DFT results

| Compound | Space group | Functional | Volume per atom [Å³ per atom] |
|---|---|---|---|
| Fe₃Li₃O₈Pd | R3̄m | MACE-MPA-0 (machine-learned potential) | 10.5 |